Computed values

amorphous As15Se85 by r²SCAN+D3 (remark: a learned potential made the glass) -> ΔE_f 0.0569 eV/atom